PBE gives a 2D sheet of Nb1 Se1 Te3 W1 (remark: doubtful: it includes the strain energy of another functional's geometry) an energy of mixing from NbWSe4 and NbWTe4 as such sheets of 15.91 meV/atom. MACE-MPA-0 (machine-learned potential) predicts that a 2D sheet of Nb1 Se2 Te2 W1 has an energy of mixing from NbWSe4 and NbWTe4 as such sheets of 0.446 meV/atom.